Calculated properties

| Crystal | Symmetry | System | measured | Functional | Remark | Result |
|---|---|---|---|---|---|---|
| CuPtCoTi | #47 | - | - | DFT (PBEsol) | - | electronic density of states near the Fermi level (within about 0.4 eV) 0.425 states/eV per atom |
| (010) Ga3NP2 surface | #44 | thickness t = 5.5 Å | - | r2SCAN meta-GGA | - | surface energy per unit area 1.06 J/m² |
| Cu3Au-type Ni3Mn | - | vanadium-on-nickel substitution, 1 of 24 replaced | - | r2SCAN meta-GGA | doubtful | electronic density of states near the Fermi level (within about 0.4 eV) 0.639 states/eV per atom; spin polarisation near the Fermi level -29.55 %; total spin moment per cell 41.09 μ_B; maximum local spin moment 3.618 μ_B |
| D022 VAl3 | I4/mmm | - | - | PBEsol+DMFT | - | maximum long-time d-shell magnetic moment in the paramagnetic phase 0.165 μ_B; largest instantaneous d-shell moment m_inst 1.843 μ_B |
| (001) MoSi2 surface | #62 | thickness t = 4.2 Å | MoSi2 (I4/mmm): work function = 4.73 eV | DFT (PBEsol) | - | work function φ 3.89 eV |
| Ni5Fe | #123 | - | - | PBEsol+DMFT | - | maximum long-time d-shell magnetic moment in the paramagnetic phase 2.324 μ_B; largest instantaneous d-shell moment m_inst 2.664 μ_B |
| Al2NiTi | #156 | gold-on-nickel substitution (Au(Ni)), 1 of 9 replaced | - | SevenNet-0 (machine-learned potential) | - | substitutional energy -0.07 eV |
| ordered ZnS0.375Te0.625 | #6 | neutral sulfur vacancy (V(S)) (site 3 of 3), 32-atom cell, chemical potentials of the pure elements | - | r2SCAN+SOC | doubtful: it includes the strain energy of another functional's geometry | defect formation enthalpy ΔH_f 3.95 eV |
| (110) RuNaRb2F6 surface | #225 | thickness t = 12.0 Å | - | r2SCAN meta-GGA | - | computed E_g 0.34 eV |
| Mn2PtNi5 | Pbam | neutral Mn vacancy, 32-atom cell, from the pure elements | - | DFT (PBEsol) | - | defect formation enthalpy ΔH_f 2.23 eV |
| Cd2Zn3MgS4Se2 | #1 | - | - | r2SCAN meta-GGA | - | average distance from Zn to its 4 nearest neighbors 2.372 Å |
| AlGa3Zr3 | - | (100) thin film, thickness ≈ 10 Å, indices referred to the ordered cell, Ge substituted for the outermost Al | - | DFT (PBEsol) | - | average distance from each atom to its closest neighbor 2.644 Å; height difference Δz between the highest and lowest atoms 9.044 Å; nearest-neighbour distance from a substitution site to the rest of the slab 2.540 Å |